DFT results

diamond cubic silicon, nickel substitutional, charge +1, spin 1/2, about C3v symmetry, nucleus: Si with 1 Ni at 2.28 Å and 3 Si at 2.36 Å, 2.28 Å from the atom with the most spin | PBEsol on HSE06 geometries (remark: sensitive to the k-mesh) | spin density integrated over the atom's Voronoi cell 0.168 electrons
a shorted capacitor of polar (Pca21) Hf0.5Zr0.5O2 (001) between RhAl(110) electrodes, 8 cation planes thick, ordered alloy, CsCl-type RhAl strained to fit the film, abrupt single-domain model, polarization counted from cubic fluorite, polarized from bottom to top, with one O moved from the film's outermost layer into the electrode at the top interface, one per 79 Å², neutral cell, planes counted from the interface that the polarization points away from | r2SCAN+rVV10 (remark: not checked against measurements; an electrode reconstructed; the defect is spread over several sites) | defect-induced band-edge shift in cation plane 7 (referenced to E$_{F}$) -0.22 eV | defect-induced band-edge shift in cation plane 8 (referenced to E$_{F}$) -0.15 eV
amorphous Ga-Zn-O with Ga:Zn = 1:5, O atom (bonded to 1 Ga and 3 Zn at 1.77 to 2.33 Å), pristine, quenched model 2 | LAK on r2SCAN geometries (remark: such values missed their lab check; a learned potential made the glass) | ¹⁷O NMR quadrupolar coupling parameter C_Q -3.32 MHz
bare Mo(110), surface Mo atom (bonded to 10 Mo, and to In of the adsorbate; 0.1 Å below the adsorbate-free surface's top heavy atom; one of 2 alike) beside the adsorbed product of the step InMe3 → InMe2* + Me*, coverage 0.89 per nm² | r2SCAN ΔSCF on r2SCAN+rVV10 geometries (remark: its lab check passed, but had no case like this; the product may have lower forms) | BE(Mo 3d5/2) relative to the Fermi edge with single-line experimental calibration 227.53 eV | Mo 3d5/2 chemical shift referenced to the substrate's own Mo 3d5/2 line -0.37 eV | initial-state contribution to the Mo 3d5/2 core-level shift relative to the substrate peak -0.31 eV | Mo 3d5/2 XPS shift due to final-state effects, measured from the substrate's own peak -0.06 eV
dissociation step *C$_{2}$H$_{5}$ → *CH$_{3}$ + *CH$_{2}$ on the (100) facet of CoSi terminated by both Co and Si | optB88-vdW//rev-vdW-DF2 (remark: the same calculation in rev-vdW-DF2 missed its lab check) | reaction barrier measured from the adsorbed reactant 1.33 eV
free-standing (111) slab of monoclinic (P21/c) Hf$_{0.5}$Zr$_{0.5}$O$_{2}$ with 5 cation layers, Hf and Zr on alternating planes, each surface covered with 1 NH$_{3}$ per 49 Å² cell | r2SCAN+rVV10 (remark: not checked against measurements) | surface stress f$_{xx}$ (x along the 7.29 Å cell edge, tensile > 0) 4.38 N/m | surface stress τ transverse to the 7.29 Å unit-cell edge (τ > 0 tensile) 1.60 N/m | unsigned shear surface stress along the cell's 7.29 Å side 1.13 N/m
orthorhombic tantalum(V) nitride, substitutional copper on the tantalum site, 8f Wyckoff site, 6 N neighbours, mean distance 2.09 Å | hybrid DFT (HSE06) | r$_{min}$(Cu–N), charge state q = -4 1.93 angstrom | off-centre displacement of the Cu atom at charge -4 0.22 angstrom
IGZO [P2/m, No. 10], substitutional phosphorus on the oxygen site, Ga and Zn ordered in rows, charge -1, Cs symmetry, atom: the defect's P, with 1 Zn and 3 In as neighbours | DFT (r2SCAN) (remark: the structure may be metastable in r2SCAN) | Einstein frequency along the stiffest axis (all other atoms fixed) 494 cm-1 | ν̃_E (intermediate-stiffness axis, all other atoms fixed) 350 cm-1 | lowest principal Einstein frequency of the atom with the rest of the lattice held fixed 334 cm-1
wurtzite GaN [P63mc], Mn on Ga's site, in its lowest form at each charge | hybrid DFT (HSE06) (remark: not checked against measurements) | lowest diagonal component of the elastic dipole tensor in its principal axes, for charge state +1 and a Fermi level at the valence band edge (positive if it swells the crystal) -4.3 eV | intermediate principal value of the elastic dipole tensor (positive = expansive) for charge state +1, Fermi level at the VBM -0.8 eV | largest elastic dipole eigenvalue at charge +1, Fermi energy at the valence-band maximum (positive if the lattice expands) 4.5 eV
HCOOH on hydroxylated monoclinic HfO$_{2}$($\bar{1}$11) with 2.3 terminal and 2.3 bridging OH per nm², 0.76 intact molecules per nm² | ωB97M-V//r2SCAN+rVV10 (remark: not checked against measurements; at best metastable, as a reacted form is lower in r2SCAN+rVV10) | E$_{slab}$+ads − E$_{slab}$ − E$_{ads}$,free -1.46 eV
bare TiN(100) surface, reaction MoF6 → MoF6* (between the inhibitors) at a full inhibitor layer of ethanol (bound by EtOH → C2H5O* + ½ H2; 6.7 per nm²), supercell area 1.78 nm², p$_{gas}$ = 10 Pa | transition-state theory on rev-vdW-DF2//r2SCAN+rVV10 (remark: not checked against measurements; each molecule is taken to wait as the bound ion; from a constrained structure, not a true saddle; the top may be a constrained point on the way into the layer; with estimated vibrations) | log10 of the back-reaction rate constant in s⁻¹ at 400 °C 3.4
wurtzite aluminum nitride, substitutional hydrogen on the nitrogen site, q = +2, defect density 1×10²⁰ cm⁻³, without phonon-carrier scattering | PBEsol (partly with r2SCAN force constants) + T-matrix and Boltzmann transport (remark: the same calculation in r2SCAN missed its lab check on dopants that give free carriers; the defect's scattering is probably a little low) | mean defect scattering rate of 2 THz phonons 0.63 ns⁻¹ | mean defect scattering rate of 3 THz phonons 5.5 ns⁻¹ | mean defect scattering rate of 4 THz phonons 120 ns⁻¹ | mean defect scattering rate of 6 THz phonons 150 ns⁻¹ | mean defect scattering rate of 8 THz phonons 130 ns⁻¹ | mean defect scattering rate of 12 THz phonons 100 ns⁻¹
the reaction CH2CHCH2* → CH2CHCH* + H* on Ru(0001) | rev-vdW-DF2 (remark: this method missed its lab check) | reaction barrier measured from the adsorbed reactant 0.31 eV
gas-phase DEA channel Ta(NH$_{2}$) + e⁻ → Ta⁻ + NH$_{2}$ | r2SCAN-D4//ωB97X-D3(BJ) (remark: not checked against measurements; an atom's spin-orbit lowering may be too small) | thermodynamic energy threshold E$_{thr}$ at 0 K 3.90 eV
SiO$_{2}$ in the amorphous state, reaction Si-O + H2O → Si-OH + H-O of one molecule with one Si-O bond, for one 1.61 Å Si–O bond chosen for its low-energy transition state, attacked Si coordinated by 4 O, leaving O by 2 Si, Si–O–Si angle 132° | rev-vdW-DF2 on r2SCAN+rVV10 geometries (remark: not checked against measurements; a learned potential made the glass) | pre-reaction complex (PRC) formation energy from the free gas molecule and the empty glass host -0.33 eV
Si$_{2}$N$_{2}$O in the amorphous state, reaction Si-O + HCl → Si-Cl + H-O of one molecule with one Si-O bond, site selected as typical, Si–O distance 1.6 Å, first shell of 3 O and 1 N for the attacked Si and 2 Si for the leaving O, Si–O–Si = 145° | r2SCAN+rVV10 (remark: a learned potential made the glass) | calculated gamma-point energy gap of the simulation cell before exposure to the molecule 3.21 eV | calculated Γ-point band gap of the supercell in the pre-reaction complex 3.21 eV
fcc silver, tantalum substitutional | RPBE | solute local moment 0.0 μB | defect-induced change in total magnetic moment 0.0 μB
reaction of [Ca(H$_{2}$O)$_{8}$]²⁺ with C$_{2}$H$_{3}$O$_{2}$⁻ in water to give [Ca(C$_{2}$H$_{3}$O$_{2}$)(H$_{2}$O)$_{6}$]⁺ and 2 H$_{2}$O, ligand, in any protonation state: acetate | ωB97M-V/SMD//B3LYP-D4 with 12 explicit outer waters (remark: this method missed its lab check; the method's mean absolute error on like measurements is 1.8 log units) | common logarithm of the equilibrium binding constant at 25 °C 3.7 | standard Gibbs free energy change for the reaction at 25 °C -21.2 kJ mol⁻¹
PH3 adsorbed on bare Ti(0001), coverage 0.84 per nm², reacted: split into P (on Ti) and 3 × H (on Ti), 3 P-H bonds opened | vdW-DF2 | shortest bond length between an P atom of the adsorbate and an Ti atom of the surface 2.41 angstrom
polar orthorhombic (Pca21) HfO2 with Si on 6.25% of the cation sites and uncompensated vacancies on 3.12% of the O sites, stress-free, one quasi-random Hf30Si2O62 cell | r2SCAN+rVV10 | mean Born dynamical charge of Si 4.38 e | mean Born dynamical charge of Hf 5.05 e | mean Born dynamical charge of O -2.59 e
hydrogenated a-SiCN containing 21 atom % H (Si$_{46}$N$_{32}$C$_{26}$H$_{28}$ supercell), one triplet O2 molecule | transition-state theory on r2SCAN+rVV10 (remark: not checked against measurements; the glass is a bond-switching model; the search can miss sites where the gas takes an electron or reacts; for the intact gas, which may also react with the glass; may be too low, as a cell with no path isn't counted; uncertain by an order of magnitude or more; a real film may be far more permeable; in some cells another electronic state may be lower) | log10 of the permeability coefficient in mol/(m·s·Pa) at infinite dilution and 25 °C, median over 3 simulation cells -35.4 | log10 of the permeability coefficient in mol/(m·s·Pa) at infinite dilution and 200 °C, median over 3 simulation cells -28.0 | log10 of the permeability coefficient in mol/(m·s·Pa) at infinite dilution and 400 °C, median over 3 simulation cells -24.2
gaseous SiH2(CH3)2 | ωB97X-D3(BJ) | μ 0.83 D
gas-phase reaction Hf(SiCl3)Cl3 → HfCl3 + SiCl3 | a collision-limit estimate on PBE0-D3(BJ) (remark: not checked against measurements) | log10 of an upper bound on the high-pressure rate constant in s⁻¹ at 200 °C -9.2 | log10 of an upper bound on the high-pressure rate constant in s⁻¹ at 300 °C -4.2 | log10 of an upper bound on the high-pressure rate constant in s⁻¹ at 400 °C -0.7
a free-standing (011) film of 6 cation layers cut from polar orthorhombic (Pca21) ZrO2, polar axis c, 1×2 cell, with 1 × (O²⁻ added on the positive face and O²⁻ taken off on the negative face) per 76 Å² cell | PBEsol on r2SCAN+rVV10 geometries (remark: not checked against measurements; rough, as the bare film leaves this phase) | ΔE per added surface charge pair vs. the bare slab (ΔE < 0 is favorable) 2.879 eV